Computed values

Formula & System & Theory & Remark & Result \\
\hline
B replacing Al at the 180° (21-30) DW in wurtzite-phase AlN & an IDB* with a kink every 2½ cells, whose step moves those kinks, at +2% biaxial strain across the polar axis, charge 0, one defect per 82 Å² of wall & LDA on r2SCAN+rVV10 geometries & not checked against measurements & barrier to the wall stepping through the defect in the more favourable direction 0.656 eV; energy barrier for the domain wall to step through the defect in the harder direction 0.661 eV; E$_{a}$ for domain-wall motion past the defect (overall, easy direction) 0.899 eV; overall DW propagation barrier across the defect site (harder direction) 0.900 eV; clean-wall barrier for an equal wall area 0.779 eV \\
an interstitial Li at the 180° domain wall on (010) in polar orthorhombic (Pca21) Hf0.5Zr0.5O2 & with the tetragonal pattern reversed and the polar layers in register, which is locally Pbca, cations ordered in planes that alternate along c, charge +1, defect at (0, 0, 0.5) of the non-polar parent's cell, one defect per 53 Å² of wall, wall moving with oxygen crossing the cation plane & HSE06 on r2SCAN+rVV10 geometries & not checked against measurements; uncorrected for its images' field, which can attract the wall & barrier to the wall stepping through the defect in the more favourable direction 0.821 eV; energy barrier for the domain wall to step through the defect in the harder direction 0.851 eV; E$_{a}$ for domain-wall motion past the defect (overall, easy direction) 1.008 eV; overall DW propagation barrier across the defect site (harder direction) 1.009 eV \\
Ca in place of Pb at the 180° domain wall on (100) in tetragonal PbTiO3 & with a and b clamped to SrTiO3, charge 0, defect at (0, 0, 0) of the non-polar parent's cell, one defect per 65 Å² of wall, wall moving held flat & r2SCAN on r2SCAN+rVV10 geometries & not checked against measurements & barrier to the wall stepping through the defect in the more favourable direction 0.329 eV; energy barrier for the domain wall to step through the defect in the harder direction 0.358 eV; E$_{a}$ for domain-wall motion past the defect (overall, easy direction) 0.363 eV; overall DW propagation barrier across the defect site (harder direction) 0.363 eV; clean-wall barrier for an equal wall area 0.331 eV \\
Zr substituting for Hf at a (011)-oriented head-to-tail 90° domain wall in ferroelectric orthorhombic Hf$_{0.5}$Zr$_{0.5}$O$_{2}$ (Pca21) & a twin that exchanges b and c, by the operation (a,c,b), cations ordered in planes that alternate along a, charge 0, defect at (0, 0, 0) of the non-polar parent's cell, one defect per 75 Å² of wall, wall moving with oxygen staying in its cation tetrahedron & PBEsol on r2SCAN+rVV10 geometries & not checked against measurements & barrier to the wall stepping through the defect in the more favourable direction 0.063 eV; energy barrier for the domain wall to step through the defect in the harder direction 0.075 eV; E$_{a}$ for domain-wall motion past the defect (overall, easy direction) 0.077 eV; overall DW propagation barrier across the defect site (harder direction) 0.079 eV; clean-wall barrier for an equal wall area 0.068 eV \\
substitutional F_O defect at the (010) 180° domain wall of Pca2_1 HfO$_{2}$ & with the tetragonal pattern kept and the polar layers in register, charge +1, defect at (0.25, 0.25, 0.25) of the non-polar parent's cell, 4-fold O site, one defect per 53 Å² of wall, wall moving with oxygen staying in its cation tetrahedron & PBEsol on r2SCAN+rVV10 geometries & not checked against measurements; uncorrected for its images' field, which can attract the wall & barrier to the wall stepping through the defect in the more favourable direction 0.016 eV; energy barrier for the domain wall to step through the defect in the harder direction 0.421 eV; E$_{a}$ for domain-wall motion past the defect (overall, easy direction) 0.738 eV; overall DW propagation barrier across the defect site (harder direction) 0.739 eV \\
vacant O site at the 180° domain wall lying in the (010) plane of the polar o-phase (Pca2₁) of ZrO$_{2}$ & with the tetragonal pattern reversed and the polar layers in register, which is locally Pbca, charge 0, defect at (0.25, 0.25, 0.25) of the non-polar parent's cell, 4-fold O site, one defect per 54 Å² of wall, wall moving with oxygen crossing the cation plane & LDA on r2SCAN+rVV10 geometries & not checked against measurements & barrier to the wall stepping through the defect in the more favourable direction 0.706 eV; energy barrier for the domain wall to step through the defect in the harder direction 0.728 eV; E$_{a}$ for domain-wall motion past the defect (overall, easy direction) 0.716 eV; overall DW propagation barrier across the defect site (harder direction) 0.728 eV; clean-wall barrier for an equal wall area 0.690 eV \\
substitutional Y on the Hf site with a paired O vacancy at the 180° domain boundary on the (010) plane in polar Pca2₁ Hf$_{0.5}$Zr$_{0.5}$O$_{2}$ & with the tetragonal pattern reversed and the polar layers in register, which is locally Pbca, cations ordered in planes that alternate along c, charge +1, defect at (0, 0, 0) and (0.25, -0.25, -0.25) of the non-polar parent's cell, 3-fold O site, one defect per 53 Å² of wall, wall moving with oxygen crossing the cation plane & LDA on r2SCAN+rVV10 geometries & not checked against measurements; the defect partly reverses its neighbours; the defect changes its form as the wall passes; a layer can be half reversed, so the wall's places are only nominal; the defect's form is only metastable; a lower path may be missing; a well on the path isn't counted; an upper bound; uncorrected for its images' field, which can attract the wall & barrier to the wall stepping through the defect in the more favourable direction 1.248 eV; energy barrier for the domain wall to step through the defect in the harder direction 1.270 eV; E$_{a}$ for domain-wall motion past the defect (overall, easy direction) 1.310 eV; overall DW propagation barrier across the defect site (harder direction) 1.471 eV \\
Nb in place of Ta at the 180° domain wall on (11-20) in R3c LiTaO3 & the Y wall, charge 0, defect at (0.5, 0.5, 0.5) of the non-polar parent's rhombohedral cell, one defect per 81 Å² of wall & LDA on r2SCAN+rVV10 geometries & not checked against measurements & barrier to the wall stepping through the defect in the more favourable direction 0.137 eV; energy barrier for the domain wall to step through the defect in the harder direction 0.137 eV; E$_{a}$ for domain-wall motion past the defect (overall, easy direction) 0.157 eV; overall DW propagation barrier across the defect site (harder direction) 0.158 eV; clean-wall barrier for an equal wall area 0.126 eV \\
a vacancy of O at the 180° domain wall on (010) in polar orthorhombic (Pca21) HfO2 & with the tetragonal pattern kept and the polar layers in register, charge +2, defect at (0.25, 0.75, 0.25) of the non-polar parent's cell, 3-fold O site, one defect per 106 Å² of wall, wall moving with oxygen staying in its cation tetrahedron & HSE06 on r2SCAN+rVV10 geometries & not checked against measurements; a lower form on the path isn't counted; uncorrected for its images' field, which can attract the wall & barrier to the wall stepping through the defect in the more favourable direction 0.048 eV; energy barrier for the domain wall to step through the defect in the harder direction 0.050 eV; E$_{a}$ for domain-wall motion past the defect (overall, easy direction) 0.841 eV; overall DW propagation barrier across the defect site (harder direction) 0.854 eV \\
substitutional Ti_Zr defect at the (010) 180° domain wall of Pca2_1 ZrO$_{2}$ & with the tetragonal pattern reversed and the polar layers in register, which is locally Pbca, charge 0, defect at (0, 0, 0) of the non-polar parent's cell, one defect per 54 Å² of wall, wall moving with oxygen crossing the cation plane & HSE06 on r2SCAN+rVV10 geometries & not checked against measurements & barrier to the wall stepping through the defect in the more favourable direction 0.668 eV; energy barrier for the domain wall to step through the defect in the harder direction 0.697 eV; E$_{a}$ for domain-wall motion past the defect (overall, easy direction) 0.834 eV; overall DW propagation barrier across the defect site (harder direction) 0.835 eV; clean-wall barrier for an equal wall area 0.768 eV \\
Ti replacing Al at the 180° (21-30) DW in wurtzite-phase AlN & an IDB* with a kink every 2½ cells, whose step moves those kinks, charge +1, one defect per 82 Å² of wall & PBEsol on r2SCAN+rVV10 geometries & not checked against measurements; uncorrected for its images' field, which can attract the wall & barrier to the wall stepping through the defect in the more favourable direction 0.726 eV; energy barrier for the domain wall to step through the defect in the harder direction 0.726 eV; E$_{a}$ for domain-wall motion past the defect (overall, easy direction) 1.035 eV; overall DW propagation barrier across the defect site (harder direction) 1.069 eV \\
Mg in place of Li at the 180° domain wall on (11-20) in R3c LiNbO3 & the Y wall, charge +1, defect at (0.25, 0.25, 0.25) of the non-polar parent's rhombohedral cell, one defect per 82 Å² of wall & HSE06 on r2SCAN+rVV10 geometries & not checked against measurements; uncorrected for its images' field, which can attract the wall & barrier to the wall stepping through the defect in the more favourable direction 0.445 eV; energy barrier for the domain wall to step through the defect in the harder direction 0.503 eV; E$_{a}$ for domain-wall motion past the defect (overall, easy direction) 0.550 eV; overall DW propagation barrier across the defect site (harder direction) 0.554 eV \\
Ta in place of Hf paired with N in place of O at the 180° domain wall on (010) in polar orthorhombic (Pca21) HfO2 & with the tetragonal pattern reversed and the polar layers in register, which is locally Pbca, charge 0, defect at (0, 0, 0) and (0.25, -0.25, 0.25) of the non-polar parent's cell, 3-fold O site, one defect per 53 Å² of wall, wall moving with oxygen crossing the cation plane & HSE06 on r2SCAN+rVV10 geometries & not checked against measurements & barrier to the wall stepping through the defect in the more favourable direction 0.944 eV; energy barrier for the domain wall to step through the defect in the harder direction 1.055 eV; E$_{a}$ for domain-wall motion past the defect (overall, easy direction) 1.022 eV; overall DW propagation barrier across the defect site (harder direction) 1.055 eV; clean-wall barrier for an equal wall area 0.930 eV \\
Al in place of Zn at the 180° domain wall on (21-30) in wurtzite ZnO & an IDB* with a kink every 2½ cells, whose step moves those kinks, charge +1, one defect per 89 Å² of wall & LDA on r2SCAN+rVV10 geometries & not checked against measurements; uncorrected for its images' field, which can attract the wall & barrier to the wall stepping through the defect in the more favourable direction 0.606 eV; energy barrier for the domain wall to step through the defect in the harder direction 0.609 eV; E$_{a}$ for domain-wall motion past the defect (overall, easy direction) 0.637 eV; overall DW propagation barrier across the defect site (harder direction) 0.683 eV \\
substitutional H_O defect at the (010) 180° domain wall of Pca2_1 Hf$_{0.5}$Zr$_{0.5}$O$_{2}$ & with the tetragonal pattern kept and the polar layers in register, cations ordered in planes that alternate along c, charge +1, defect at (0.25, 0.75, 0.25) of the non-polar parent's cell, 3-fold O site, one defect per 53 Å² of wall, wall moving with oxygen staying in its cation tetrahedron & r2SCAN+rVV10 & not checked against measurements; uncorrected for its images' field, which can attract the wall & barrier to the wall stepping through the defect in the more favourable direction 0.046 eV; energy barrier for the domain wall to step through the defect in the harder direction 0.087 eV; E$_{a}$ for domain-wall motion past the defect (overall, easy direction) 0.205 eV; overall DW propagation barrier across the defect site (harder direction) 0.230 eV \\
Y replacing Al at the 180° (10-10) DW in wurtzite-phase AlN & the zigzag inversion boundary IDB*, at +2% biaxial strain across the polar axis, charge 0, one defect per 93 Å² of wall, wall moving held flat & HSE06 on r2SCAN+rVV10 geometries & not checked against measurements & barrier to the wall stepping through the defect in the more favourable direction 2.529 eV; energy barrier for the domain wall to step through the defect in the harder direction 2.733 eV; E$_{a}$ for domain-wall motion past the defect (overall, easy direction) 2.646 eV; overall DW propagation barrier across the defect site (harder direction) 2.733 eV; clean-wall barrier for an equal wall area 2.491 eV \\